First-principles data

crystal	space group	theory	result
MoFeB2	Pnma	r2SCAN	largest local moment 1.98 μ_B; saturation magnetization 0.00 T; magnitude of the spin polarisation P at the Fermi energy 0.0 %; E(lowest non-FM order) − E(FM) -20 meV per magnetic atom
Li2In2SnSi	I-42d	HSE06	calculated VBM–CBM gap 0.4 eV